| Crystal | Space group | Case | Theory | Largest Se–ligand distance in the first coordination shell [Å] | out-of-plane strain ε⊥ for the (001) orientation [%] |
|---|---|---|---|---|---|
| FeTeSe | Pmn21 | -1% biaxial strain in the (001) plane | PBE | 2.744 | 0.335 |